YScIn4Al2N8 in Fmm2, orthorhombic; DFT-PBE; mean distance from Y to its 6 nearest neighbours 2.332 Å
YTaO4 in C2/m, monoclinic; DFT-PBEsol; mean distance from Y to its 6 nearest neighbours 2.256 Å
ordered Sc1.5Al0.5YN3 in C2, monoclinic; DFT-PBE; mean distance from Y to its 6 nearest neighbours 2.382 Å; mean distance from Al to its 6 nearest neighbours 2.266 Å
YLuCl6 in C2; PBE+D3(BJ); mean distance from Y to its 6 nearest neighbours 2.643 Å; mean distance from Lu to its 6 nearest neighbours 2.595 Å